{"formula": "the reaction Ru(cyclo[CCH2CH2CHCHCH2CH2CH])* → Ru* + cyclo[CCH2CH2CHCHCH2CH2CH]* on Ru(0001)", "xc": "harmonic transition-state theory on optB88-vdW//rev-vdW-DF2", "remark": "the same calculation in rev-vdW-DF2 missed its lab check on barriers; only an estimate, as no saddle converged", "log10 k_f(200 °C) in s⁻¹": 2.7, "log10 k_f(300 °C) in s⁻¹": 4.5, "log10 k_f(400 °C) in s⁻¹": 5.8, "base-10 logarithm of the per-site reverse rate constant in s⁻¹ at 300 °C and unit coverages": 5.0}